We ran rSCAN on AlB3As4 [P-43m] (-1.5% biaxial strain in the (001) plane) (remark: doubtful: it includes the strain energy of another functional's geometry) and found that its E_strained − E_unstrained is 7.003 meV per atom.
We ran PBE0 on LaTeCl [No. 129] (-3.6% axial strain in the [110] direction) and found that its theoretical energy gap is 1.7 eV.